Calculations on Na3BaCa2BiSb2 [Amm2] with r2SCAN + SOC yield an Eg (r2SCAN+SOC) of 0.83 eV. With r2SCAN, we obtain for MgZr2In [I4/mmm] a net magnetization of 0.00 Bohr magnetons per atom.